tetragonal Hf2Pt2AlSb (space group I-42d, no. 122) / HSE / computed energy gap: 1.35 eV
Li4InTcO6 (space group C2) / HSE / computed energy gap: 1.53 eV